According to r²SCAN+rVV10, Pm-3m LaSn3(100) on Ibam Ba2ZnAs2(010) (remark: this method failed a lab check: work of separation) has an ideal work of separation of 1.00 J/m².
At the r2SCAN level, the Sc5Si3/Si(110) interface, with segregated Se shows an interface energy per unit area of 0.17 J/m².
At the r²SCAN+rVV10 level, the WO2(100) (tugarinovite structure)–In(101) interface shows an ideal work of separation of 0.99 J/m², an interfacial work of adhesion (bounded above by 2γ of the metal) of 0.99 J/m², a contact angle θ of 24 deg and an interface spacing of 2.14 Å.
According to r2SCAN, the TaPd3/CdZnTe2(001) interface has an interface energy per unit area of 0.60 J/m².